We ran DD-RSH-CAM on a Si-for-S substitution in ordered ZnSe$_{0.25}$S$_{0.75}$ [P-43m] (atomically ordered alloy) and found that its distance from the Si atom to its nearest neighbour, Zn (charge 0) is 2.45 Å, its displacement of the Si atom from the lattice site (charge 0) is 0.00 Å, its distance from the Si atom to its nearest neighbour, Zn (charge -1) is 2.36 Å, its displacement of the Si atom from the lattice site (charge -1) is 0.02 Å, its distance from the Si atom to its nearest neighbour, Zn (charge -2) is 2.30 Å and its displacement of the Si atom from the lattice site (charge -2) is 0.02 Å.